{"compound": "Co3Pt3Cu", "space_group": "R3m", "system": "Fe substituting for Co (site 1 of 3), 16.7% Fe", "method": "TM", "electronic DOS in a window of about ±0.4 eV centered on the Fermi energy [states/eV per atom]": 0.969, "spin polarization around the Fermi energy [%]": -58.28, "total spin moment per cell [μB]": 14.21, "maximum site-projected spin moment [μB]": 2.891}
{"compound": "1T-niobium(IV) selenide", "system": "point defect Ni_Nb, 25% Ni", "method": "r²SCAN-L", "electronic DOS in a window of about ±0.4 eV centered on the Fermi energy [states/eV per atom]": 0.593}
{"compound": "Sn5Ag", "space_group": "Fmmm, No. 69", "system": "neutral point defect Vac_Ag, 24-atom cell", "method": "PBEsol", "electronic DOS in a window of about ±0.4 eV centered on the Fermi energy [states/eV per atom]": 0.467}
{"compound": "Rh2MnTeO8", "space_group": "P2/m, No. 10", "method": "r²SCAN", "electronic DOS in a window of about ±0.4 eV centered on the Fermi energy [states/eV per atom]": 0.306, "spin polarization around the Fermi energy [%]": 29.94, "maximum site-projected spin moment [μB]": 2.845}
{"compound": "Al2NP", "space_group": "P-4m2, No. 115", "system": "neutral point defect Cu_i, 32-atom cell", "method": "rev-vdW-DF2", "electronic DOS in a window of about ±0.4 eV centered on the Fermi energy [states/eV per atom]": 0.075}
{"compound": "Ag2Ba4O", "space_group": "P21/m, No. 11", "system": "neutral point defect Vac_Ag (site 1 of 2), 28-atom cell", "method": "PBEsol", "electronic DOS in a window of about ±0.4 eV centered on the Fermi energy [states/eV per atom]": 0.722}
{"compound": "gupeiite (triiron silicide)", "system": "point defect Pd_Fe (next to 8 Fe), 16.7% Pd", "method": "r²SCAN", "electronic DOS in a window of about ±0.4 eV centered on the Fermi energy [states/eV per atom]": 0.605, "spin polarization around the Fermi energy [%]": -44.39, "total spin moment per cell [μB]": 13.23, "maximum site-projected spin moment [μB]": 2.798}
{"compound": "MgRhPdGa", "space_group": "F-43m", "system": "neutral Mg vacancy, 32-atom cell", "method": "r²SCAN+D3(BJ)", "electronic DOS in a window of about ±0.4 eV centered on the Fermi energy [states/eV per atom]": 0.283}
{"compound": "PtSnGe", "space_group": "F-43m, No. 216", "method": "r²SCAN", "electronic DOS in a window of about ±0.4 eV centered on the Fermi energy [states/eV per atom]": 0.372}
{"compound": "Rh6MnNb", "space_group": "P4/mmm, No. 123", "system": "neutral point defect Rh_Mn, 32-atom cell", "method": "r²SCAN", "electronic DOS in a window of about ±0.4 eV centered on the Fermi energy [states/eV per atom]": 0.883, "spin polarization around the Fermi energy [%]": 11.57, "total spin moment per cell [μB]": 12.83, "maximum site-projected spin moment [μB]": 4.014}
{"compound": "CdBa2", "space_group": "I4/mmm, No. 139", "system": "point defect In_Cd, 1 in 9", "method": "r²SCAN", "electronic DOS in a window of about ±0.4 eV centered on the Fermi energy [states/eV per atom]": 0.940}
{"compound": "L12 AgPt3", "space_group": "Pm-3m, No. 221", "system": "point defect Al_Pt, 1 in 24", "method": "PBEsol", "electronic DOS in a window of about ±0.4 eV centered on the Fermi energy [states/eV per atom]": 0.838}
{"compound": "Al8CuPt2Rh", "space_group": "P422, No. 89", "system": "point defect Ag_Pt (next to 8 Al and 2 Cu), 1 in 4", "method": "PBEsol", "electronic DOS in a window of about ±0.4 eV centered on the Fermi energy [states/eV per atom]": 0.417}
{"compound": "Nb3CN2", "space_group": "R32, No. 155", "system": "point defect Ta_Nb (site 1 of 2), 1 in 24", "method": "r²SCAN", "electronic DOS in a window of about ±0.4 eV centered on the Fermi energy [states/eV per atom]": 0.351}
{"compound": "Al3GaZn4Y2", "space_group": "P-4m2, No. 115", "system": "point defect Cd_Ga, 1 in 4", "method": "r²SCAN-L", "electronic DOS in a window of about ±0.4 eV centered on the Fermi energy [states/eV per atom]": 0.272}
{"compound": "Sc3C2Sb", "space_group": "P63/mmc", "system": "Nb substituting for Sc (3-fold site), 1 in 18", "method": "r²SCAN", "remark": "doubtful: the cells may differ in a second way, such as a distortion that only some of them made, so their differences needn't come from the stated change", "electronic DOS in a window of about ±0.4 eV centered on the Fermi energy [states/eV per atom]": 0.320}
{"compound": "Sc2Co3Al", "space_group": "R-3m", "system": "Si substituting for Al, 1 in 4", "method": "PBEsol", "electronic DOS in a window of about ±0.4 eV centered on the Fermi energy [states/eV per atom]": 1.188}
{"compound": "Ni2LaPN", "space_group": "Cmcm, No. 63", "method": "BEEF-vdW", "electronic DOS in a window of about ±0.4 eV centered on the Fermi energy [states/eV per atom]": 0.673}
{"compound": "Hf4ScN5", "space_group": "C2/m, No. 12", "system": "point defect P_N (site 1 of 3), 1 in 15", "method": "HSE12s", "electronic DOS in a window of about ±0.4 eV centered on the Fermi energy [states/eV per atom]": 0.232}
{"compound": "manganese aluminum", "space_group": "Pm-3m, No. 221", "experiment": "MnAl (τ, P4/mmm): ordered moment = 1.94 μB (for Mn)", "method": "EV93", "electronic DOS in a window of about ±0.4 eV centered on the Fermi energy [states/eV per atom]": 0.803, "spin polarization around the Fermi energy [%]": -25.90, "maximum site-projected spin moment [μB]": 2.892}
{"compound": "TiNbCAs", "space_group": "P-3m1", "system": "neutral C-on-Ti antisite, 32-atom cell", "method": "r²SCAN", "electronic DOS in a window of about ±0.4 eV centered on the Fermi energy [states/eV per atom]": 0.369}
{"compound": "copper germanium telluride", "space_group": "Fdd2, No. 43", "system": "neutral point defect Vac_Cu (site 2 of 3), 24-atom cell", "method": "HSE03", "electronic DOS in a window of about ±0.4 eV centered on the Fermi energy [states/eV per atom]": 0.260}
{"compound": "CuNiCo", "space_group": "P4mm, No. 99", "system": "neutral point defect Co_Ni (next to 4 Cu and 8 Ni), 54-atom cell", "method": "r²SCAN", "electronic DOS in a window of about ±0.4 eV centered on the Fermi energy [states/eV per atom]": 0.832, "spin polarization around the Fermi energy [%]": -64.14, "maximum site-projected spin moment [μB]": 2.047}
{"compound": "Ir6HfSi4", "space_group": "P-6m2, No. 187", "system": "neutral point defect Hf_Ir (11-fold site), 33-atom cell", "method": "LDA", "electronic DOS in a window of about ±0.4 eV centered on the Fermi energy [states/eV per atom]": 0.375}